Calculated properties

| formula | space group | case | functional | remark | result |
|---|---|---|---|---|---|
| Ag4BN2Cl | P4/mmm | - | DFT (LDA) | doubtful: the gap is so narrow that the bands may be crossed or inverted | calculated lowest direct bandgap 0.145 eV |
| ZrTi5N6 | C2/m | -1% biaxial strain in the (001) plane | DFT-PBE | - | average volume per atom 9.9 Å³/atom |